When CdMn2O3 (space group Imm2, no. 44) is calculated with PBE with ACBN0's U's, the site-averaged ACBN0 Hubbard correction U for the p manifold of the anion with the highest electronegativity is 5.2 eV.